1. RhRuYSi2 (I-4m2): r2SCAN N(EF) 0.32 per eV per atom
2. Ca2AgAl4Si3 (P-4m2): r2SCAN average Bader volume of Ca 14.6 Å3, average Bader volume of Ag 27.4 Å3, average Bader volume of Al 10.5 Å3, average Bader volume of Si 32.8 Å3